Calculated properties

tetragonal GeZnO2 (P-4m2, no. 115) by DFT-PBE -> density 4.875 g/cm³, mean distance to the nearest neighbour 2.070 Å, lattice constant a 3.439 Å, lattice constant c 4.897 Å, mean distance from the Ge site to its 4 nearest neighbours 2.203 Å